| crystal | system | theory | remark | initial-state contribution to the O 1s binding energy shift from the average over O atoms in the defect-free film [eV] | change in the atom's initial-state O 1s binding energy on introducing the defect [eV] |
|---|---|---|---|---|---|
| low-density a-InGaZnO4 model with ρ = 5.24 g·cm⁻³ | O atom (bonded to 1 In, 1 Ga and 1 Zn; 2.82 Å from the defect) at an O vacancy (charge +2; the missing O was bonded to 1 In, 1 Ga and 1 Zn; nearest metals In at 2.5 Å, Zn at 2.7 Å, Ga at 2.8 Å, Zn at 3.0 Å and In at 3.1 Å) | r2SCAN | not checked against measurements; a learned potential made the glass; without the cell's charged background, about 0.2 eV higher per unit of positive charge; with the core hole its sign may differ | 0.22 | 0.25 |